| formula | case | method | remark | stored energy of the relaxed damage [eV] |
|---|---|---|---|---|
| antimony(III) telluride | recoil event initiated on the tellurium sublattice, tetradymite-type host, struck atom bonded to 6 Sb, 140-atom supercell, 0 K, lattice from r2SCAN+rVV10, kick about 3° from [10-10], 36° from a neighbour bond, straight-line path 1.9 Å from the Sb atom 2.6 Å ahead, one MD trajectory after a 10.9 eV recoil | r2SCAN | not checked against measurements | 1.12 |